Within r2SCAN, TaTiMo10 [P-1] is found to have a DOS within ~0.4 eV of E_F of 0.511 states/eV per atom, a highest phonon frequency at q = 0 for the cell used in the calculation of 286.6 cm^-1 and an excess enthalpy over a mechanical mixture of C2/m TiMo₅ and C2/m TaMo₅ of -2.086 meV/atom.

Within r2SCAN+D3(BJ), triclinic AuPSe₂ [P1, #1] is found to have a DOS within ~0.4 eV of E_F of 0.169 states/eV per atom and a highest phonon frequency at q = 0 for the cell used in the calculation of 503.1 cm^-1.

YLuZrP3 [Cmcm] was studied in r2SCAN+SOC, where its DOS within ~0.4 eV of E_F equals 0.258 states/eV per atom and its excess enthalpy over a mechanical mixture of I4/mmm Y₂ZrP₃ and I4/mmm Lu₂ZrP₃ equals 4.538 meV/atom.

rhombohedral Pt₃C [R3̄c, #167] was studied in r2SCAN+rVV10, where its DOS within ~0.4 eV of E_F equals 0.443 states/eV per atom.

Within HISS, monoclinic TaSnSe₄ [P2/m, #10] is found to have a DOS within ~0.4 eV of E_F of 0.285 states/eV per atom.

Within HSE03, rocksalt AlAs [Fm3̄m, #225] is found to have a DOS within ~0.4 eV of E_F of 0.320 states/eV per atom.

BaSrCuO2Se [I4/mmm] (+1.5% biaxial strain in the (001) plane, other dimensions held) was studied in WC, where its DOS within ~0.4 eV of E_F equals 0.384 states/eV per atom.

Within r2SCAN, orthorhombic YHgGa₂Al [F222, #22] is found to have a DOS within ~0.4 eV of E_F of 0.346 states/eV per atom and a highest phonon frequency at q = 0 for the cell used in the calculation of 286.3 cm^-1.